First-principles data

| Formula | Case | Theory | Remark | Bond length d(Si-F) [Å] | Interatomic distance between bonded Si atoms [Å] | Si–Cl bond length to the adsorbate [Å] |
|---|---|---|---|---|---|---|
| Si(100)-(2×1), with one F on each dimer atom | surface Si atom (bonded to F and 2 Si, and to Cl of the adsorbate; 1.5 Å below the adsorbate-free surface's top heavy atom; one of 2 alike) beside reacted Cl2 (split into 2 × Cl (on Si)), coverage 0.85 per nm² | r2SCAN+rVV10 | other products may be lower | 1.61 | 2.33 | 2.04 |